First-principles data

CuPt-ordered In2AsSb [R3m] (-0.75% biaxial strain in the (10-10) plane) was studied in PBEsol (remark: doubtful), where its average DOS within approximately ±0.2 eV of the Fermi level equals 0.034 states/eV per atom.
CdMnSe2 [R3m] was studied in PBE (remark: not the ground state), where its ΔEf equals -0.50 eV atom⁻¹.
Within HSE06, TaNb2VO10 [Pm] (+1.2% uniaxial strain along [010]) is found to have a computed bandgap energy of 2.77 eV.
NbO4V [I-4m2] (biaxially strained by +1% in the (001) plane, cell otherwise fixed) was studied in PBEsol, where its average DOS within approximately ±0.2 eV of the Fermi level equals 0.614 states/eV per atom, its electron spin polarization in an energy window around EF equals 90.52 %, its largest atomic spin magnetic moment equals 1.663 μ_B, its strain energy equals 3.406 meV per atom and its mean biaxial stress (tension positive) equals 4.832 GPa.